Task: estimate the HSE06 ΔSCF on r²SCAN+rVV10 geometries result for a surface Zn atom (bonded to 4 O; 1.3 Å below the adsorbate-free surface's top heavy atom; one of 3 alike) beside intact adsorbed Si2H6 on hydroxylated wurtzite ZnO(0001), with 5.6 bridging OH per nm² (coverage 0.92 per nm²) (remark: its lab check passed, but had no case like this; the slab has an unscreened polarization field; the slab's own field lowers the top's lines by roughly 0.2 eV against the substrate's; at best metastable, as a reacted form is lower; a bond of the surface opens).
Answer: Zn 2p3/2 chemical shift referenced to the substrate's own Zn 2p3/2 line 0.68 eV